AgSbTeO6 [P-31c, no. 163], (11-24)-oriented surface, outermost layer O, subsurface AgSbTeO4, from the bulk band edges by r²SCAN → VBM depth below vacuum 6.19 eV
27R-SiC [R3m], interstitial H, in the growth that favours it most by r2SCAN with HSE06 band edges → ΔE_f(q = +1) with the Fermi energy at the VBM 1.31 eV, ΔE_f(q = 0) with the Fermi energy at the VBM 3.73 eV, ΔE_f(q = -1) with the Fermi energy at the VBM 4.96 eV